Calculations on the Pd_Au defect in L12 AuCu3 (Pm-3m, no. 221) (substitution level 1/8) with LDA yield a density of states within about 0.4 eV of the Fermi energy of 0.276 states/eV per atom.
Calculations on Al substituting for Ni (site 6 of 8) in MnFe3Co4Ni8 (Pmm2) (6.25% Al) with PBEsol yield a density of states within about 0.4 eV of the Fermi energy of 0.955 states/eV per atom, a spin polarization P close to the Fermi level of -24.15 %, a total spin magnetic moment of the cell of 42.51 Bohr magnetons and a max. atomic spin moment ms of 3.060 Bohr magnetons.
With HSE06, we obtain for the Mn_Ir defect in BaIrNiSi2 (I-4m2, no. 119) (substitution level 1/5) a density of states within about 0.4 eV of the Fermi energy of 0.309 states/eV per atom.
With LAK, we obtain for Te substituting for B in AlB2-type NbB2 (P6/mmm) (1 in 16) a density of states within about 0.4 eV of the Fermi energy of 0.379 states/eV per atom.